Calculated properties

With N12-SX, we obtain for a two-dimensional structure of WAg2Se4 a theoretical widest gap near the Fermi level of 1.929 eV and a theoretical gap between filled and empty levels of 1.929 eV.